Simulation summary

1. tetragonal WTiSi in I4mm: optB88-vdW near-Fermi-level density of states (DOS, window half-width ≈ 0.2 eV) 0.499 states/eV per atom, mean carrier speed at the Fermi energy 3.445 10⁵ m/s
2. orthorhombic Ga₄P₂AsSb in Pmm2: GFN1-xTB (tight binding) mean atomic volume 24.3 A^3/atom
3. rhombohedral ordered Sn₀.₇₅Si₀.₂₅O₂ in R3̄: PBEsol Debye temperature derived from elastic moduli 625.4 K
4. tetragonal In₃CuP₂S₂ in P4̄m2: AK13 hole effective mass (harmonic mean over directions) 0.617 m0
5. CuCNSe in P63mc: PET-OMat-S (machine-learned potential) C44 9.61 GPa, Poisson's ratio νH in the Hill approximation 0.335, polycrystalline longitudinal sound velocity 4.208 km/s, polycrystalline shear wave velocity 2.098 km/s, Debye temperature derived from elastic moduli 257.3 K
6. monoclinic Zn₂SnPbTe₄ in C2/m: HSE06 mean atomic volume 28.2 A^3/atom
7. cubic RhAsSe in P2₁3, (111) in-plane biaxial strain of +1.5%: LDA calculated VBM–CBM gap 0.65 eV
8. rhombohedral Ga₂NAs in R3m: LDA near-Fermi-level density of states (DOS, window half-width ≈ 0.2 eV) 0.142 states/eV per atom
9. Ti2V3S4Se6 in P3m1: rVV10 lowest zone-center optical phonon frequency (negative if imaginary) 17.49 1/cm
10. tetragonal NaSrBa₂ in P4mm: PBEsol mean atomic volume 52.5 A^3/atom
11. trigonal In₈P₄As₃Sb in P3m1: PBEsol (remark: without LO-TO splitting) highest phonon wavenumber at q = 0 (without LO–TO splitting) 319 1/cm
12. Mn7Ir in I4/mmm: PBEsol (remark: doubtful) near-Fermi-level density of states (DOS, window half-width ≈ 0.2 eV) 1.123 states/eV per atom, spin polarization ratio near the Fermi energy -3.25 %, GH 136.3 GPa, Hill-averaged Young's modulus 331.9 GPa, C11 289.9 GPa, C12 139.4 GPa
13. tetragonal Au₃RhMn₄ in I4/mmm: PBEsol+SOC (remark: not the ground state) calculated VBM–CBM gap 0.00 eV
14. tetragonal ZnMgNa₂As₂ in P4̄m2: PET-OMAD-S (machine-learned potential) mean atomic volume 21.2 A^3/atom
15. TlPbGaF6 in P3: MS2 heat of formation -2.21 eV/atom
16. tetragonal MgCaSe₂ in P4/mmm: r²SCAN (remark: without LO-TO splitting) highest phonon wavenumber at q = 0 (without LO–TO splitting) 242 1/cm
17. orthorhombic AlGa₂InSb₄ in Amm2, (100) in-plane biaxial strain of -3%: MACE-MPA-0 (machine-learned potential) mean atomic volume 30.2 A^3/atom
18. orthorhombic MoZrTa₂C₄ in Pmmm: PET-OMat-S (machine-learned potential) (remark: without LO-TO splitting) highest phonon wavenumber at q = 0 (without LO–TO splitting) 639 1/cm
19. GaIn2B2N5 in Cm: PBEsol (remark: doubtful) static k value 22.6
20. tetragonal Ga₃LiAs₂Te₂ in P4̄m2: PBEsol heat of formation -0.42 eV/atom
21. ZrAuAl in P63/mmc, +1.5% uniaxial strain along [11-20]: LDA near-Fermi-level density of states (DOS, window half-width ≈ 0.2 eV) 0.876 states/eV per atom
22. orthorhombic Cu₂BaP₄ in Fddd: HSE06 mean atomic volume 21.2 A^3/atom
23. tetragonal AgLiPdY₃ in I4/mmm: LDA (remark: doubtful: it includes the strain energy of another functional's geometry) heat of formation -0.37 eV/atom
24. tetragonal lanthanum niobate, uniaxial strain ∥ [001]: -3%: SOGGA strain-induced change in total energy 5.571 meV/atom, uniaxial stress (tension positive) -4.130 GPa
25. Mo2RuIr5Al4 in I4/mmm, +1.6% uniaxial strain along [100]: PBEsol mean atomic volume 13.8 A^3/atom
26. cubic SiC₂N₄ in Pn3̄m, at 4 gigapascals: r²SCAN+D4 static k value 4.5
27. rhombohedral InB₄NAs₄ in R3m, (101̄0) in-plane biaxial strain of -2.4%: HSE06 calculated min. direct gap 1.088 eV, strain-induced change in total energy 18.32 meV/atom, average in-plane stress (tensile positive) -9.044 GPa
28. tetragonal AgZn₂Nb in P4/mmm: PBEsol K0 137 GPa
29. tetragonal ZnPt₂MgBa in I4̄m2: r²SCAN near-Fermi-level density of states (DOS, window half-width ≈ 0.2 eV) 0.332 states/eV per atom, isotropically averaged Drude plasma energy 3.927 eV, Drude ħω_p (ab-plane component) 3.912 eV, intraband plasma frequency ωp (E ∥ c) 3.956 eV, product of resistivity and electron mean free path, averaged over directions 21.28 10⁻¹⁶ Ω m², in-plane ρλ product 21.62 10⁻¹⁶ Ω m²
30. HfMoS3Te in P3m1, -0.8% biaxial strain in the (0001) plane: r²SCAN+rVV10 calculated VBM–CBM gap 0.00 eV
31. tetragonal ZnCdMg₂O₄ in P4̄m2, at 6 gigapascals: r²SCAN calculated VBM–CBM gap 1.89 eV
32. trigonal Al₃In₃PSb₅ in P3m1, in the In₃Al₃PAs₅ lattice: HSE06 calculated min. direct gap 0.428 eV